Calculated properties

Formula; Case; Functional; Remark; Infrared intensity (per cell, field normal to the surface) [km/mol]
Si(001)-2×1 surface without adsorbates; band of the wag of AsH2 bonded to Si (one mode per cell) at the reacting site after the step AsH3(g) → AsH2* + H* (at the two atoms of one dimer (bare Si and bare Si)), cell covering 2.4 square nanometres; r²SCAN+rVV10; "not checked against measurements; this method's intensities are noisy on Si and Ge, and weak ones by twofold or more; the product may have lower forms"; 4.3